Within anisotropic Eliashberg theory in r2SCAN, Sr$_{3}$Au$_{4}$Ge$_{4}$ (Immm) is found to have a Tc within anisotropic Migdal-Eliashberg theory at the r2SCAN level of 1.9 K.